Simulation summary

Within r²SCAN, SrAuIn (space group P-6m2) is found to have a distance between the nearest gold and indium atoms of 2.79 angstrom and a distance between the nearest strontium and gold atoms of 3.46 angstrom.
Within r²SCAN, Zn$_4$TaZr (space group No. 216) is found to have a cell volume per atom of 15.5 Å3/atom.
The 119Sn Mössbauer spectrum of YRh4GaSn2 (space group R-3m) was studied in r²SCAN, where its δ$_{IS}$ (Sn, rel. to CaSnO$_3$ or SnO$_2$) equals 1.44 mm/s, its quadrupolar splitting for Sn equals -1.20 mm/s, its principal component of the electric field gradient at the tin site equals 14.5 ×10²¹ V/m² and its asymmetry parameter of the electric field gradient at Sn equals 0.00.
Nd$_4$B$_4$O$_{11}$F$_2$ (space group No. 15) was studied in r²SCAN, where its hole effective mass at 2° from the a* axis equals 2.7 mₑ, its hole mass along the b-axis equals 6.7 mₑ and its effective mass of holes at 2° to the c-axis equals 19 mₑ.
BiK$_2$RbBr$_6$ (space group No. 146) was studied in r2SCAN+rVV10, where its bulk elastic modulus equals 14 GPa.
LiCaMnF6 (space group C2/c) was studied in r2SCAN+U, where its energy above the convex hull equals 23 meV per atom and its density equals 3.23 g cm⁻³.
Co$_6$Zn$_4$MgO$_{16}$ (space group No. 8) was studied in r2SCAN+U, where its cell volume per atom equals 9.9 Å3/atom.
Within r²SCAN, Ca11Re4O24 (space group I41) is found to have a bulk elastic modulus of 100 GPa.
Within r2SCAN+rVV10, AuAg$_3$Te$_2$ (space group No. 2) is found to have a Fermi-level density of states of 0.19 per eV per atom.
Zr$_2$Hf$_2$Mg$_3$ (space group No. 65) was studied in r²SCAN, where its heat of formation equals 0.05 eV atom⁻¹.
Ga$_2$RuNi$_9$ (space group No. 123) was studied in r²SCAN, where its magnetic Curie temperature equals 670 K, its mean-field ordering temperature equals 1060 K, its Θ$_{CW}$ equals 949 K and its bandwidth of spin-wave excitations equals 1050 meV.
BiCa$_2$BaAs (space group No. 99) was studied in r2SCAN+rVV10, where its bulk elastic modulus equals 27 GPa.
Within r2SCAN+rVV10, Ti$_3$InSe$_6$ (space group No. 148) is found to have a mean imaginary dielectric constant ε₂ due to interband transitions at wavelengths of 800 to 2500 nm of 11.
vanadium oxydifluoride (VOF$_2$) (space group No. 14) was studied in r2SCAN+U, where its m$_h$* (∥ a) equals 6.5 mₑ and its hole mass along the b-axis equals 28 mₑ.
scandium oxychloride (ScOCl) (space group No. 59) was studied in HSE, where its theoretical minimum vertical gap between the valence and conduction bands equals 6.00 eV and its bandgap calculated with spin–orbit coupling (SOC) equals 5.99 eV.
Within r²SCAN, Na$_8$CmSi$_6$O$_{18}$ (space group No. 166) is found to have a cell volume per atom of 12.8 Å3/atom.
PaGeMoO$_6$ (space group No. 163) was studied in HSE, where its theoretical VBM–CBM gap equals 3.08 eV.
Within r2SCAN+rVV10, Bi$_6$GeTe$_{10}$ (space group No. 166) is found to have a m$_h$* (ab plane) of 0.20 mₑ and a hole effective mass along [001] of 2.5 mₑ.
ZnNiSnO$_9$P$_2$ (space group No. 62) was studied in r2SCAN+U, where its heat of formation equals -2.08 eV atom⁻¹.
CaPb3Br8 (space group R-3m) was studied in r2SCAN+rVV10 shifted to the HSE06 gap, where its photon energy at which the direct absorption coefficient reaches 1 μm⁻¹ equals 3.79 eV, its theoretical optical absorption onset relative to E$_g$ equals 0.36 eV, its photon energy at which the direct absorption coefficient reaches 10 μm⁻¹ equals 4.48 eV, its linear absorption coefficient (direct transitions, 589 nm) equals 0.00 per μm and its theoretical maximum power conversion efficiency of a 0.5 μm thick solar cell from direct absorption equals 0.7 %.
Within r2SCAN+rVV10, Fe$_2$Cs$_4$S$_5$ (space group No. 2) is found to have a mean net atomic charge of Cs from Bader analysis of 0.80 e, a mean net atomic charge of Fe from Bader analysis of 1.15 e and a mean net atomic charge of S from Bader analysis of -1.10 e.
BaMn$_3$C$_4$O$_{12}$ (space group No. 155) was studied in r2SCAN+U, where its magnetic moment equals 0.00 μ_B/atom.
Within r2SCAN+rVV10, CrBeCsSe$_3$ (space group No. 63) is found to have a cell volume per atom of 24.4 Å3/atom.
Within r²SCAN, Mn2Au3Al (space group Cmmm) is found to have a cell volume per atom of 16.3 Å3/atom.
Rb2Cu2MnCl6 (space group C2/m) was studied in HSE, where its largest sphere-integrated Mn moment magnitude equals 4.48 μB.
Within r2SCAN+rVV10, NbI$_2$Br$_2$Cl (space group No. 2) is found to have a cell volume per atom of 33.3 Å3/atom.
Within r2SCAN+U, AlCo$_5$O$_8$ (space group No. 166) is found to have a m$_h$* (ab plane) of 7.3 mₑ and a hole effective mass along [001] of 7.6 mₑ.
Within r²SCAN, RhMgY (space group No. 62) is found to have a Fermi-level density of states of 0.49 per eV per atom.
Y$_4$P$_3$Se (space group No. 139) was studied in r²SCAN, where its cell volume per atom equals 23.1 Å3/atom.
Cs2OsO2F4 (space group I4/mmm) was studied in r²SCAN, where its magnetic moment equals 0.00 μ_B/atom.
Within r²SCAN, Ni$_2$MoB$_4$ (space group No. 71) is found to have a heat of formation of -0.28 eV atom⁻¹.
Within r²SCAN, tetragonal BaNi2As2 (space group I4/mmm) is found to have an elastic modulus c$_{11}$ of 141 GPa, an elastic modulus c$_{12}$ of 18.6 GPa, an elastic modulus c$_{13}$ of 57.4 GPa, an elastic modulus c$_{33}$ of 85.2 GPa, an elastic modulus c$_{44}$ of 30.4 GPa and an elastic modulus c$_{66}$ of 19.3 GPa.